Calculated properties

DFT (r2SCAN) predicts that H interstitial defect in a low-density amorphous InGaZnO4 network (5.24 g cm⁻³) (charge -1, as a hydroxyl whose O is bonded to Zn at 2.01 Å, In at 2.26 Å, In at 2.29 Å, with the next O 2.28 Å from H) (remark: a learned potential made the glass; this method's wavenumbers just missed their lab check) has a harmonic O-H stretch wavenumber of 3636 cm-1, a O-H bond length of 0.972 Å and a Bader charge of H of 0.58 e.